Simulation summary

- cobalt (P63/mmc), tensile axis ∥ [0001], all other σ_ij = 0: DFT-PBEsol (remark: past the first instability in PBEsol) smallest cobalt–cobalt separation at maximum stress between atoms that were neighbours at zero strain 2.38 Å, longest Co–Co bond length at peak stress (bonds as defined in the unstrained crystal) 2.84 Å